Computed values

According to DFT (PBEsol), V2MnSn5Si (space group C2, No. 5) has a volume of 18 Å³ per atom.